Calculated properties

Compound; Space group; Method; Electron mass (at 24° from the normal to the ab plane) [m_e]; Electron mass (along b) [m_e]; Electron mass (at 6° from [10−1]) [m_e]
monoclinic ZnAl4O7; C2/c, No. 15; r2SCAN; 0.40; 0.43; 0.44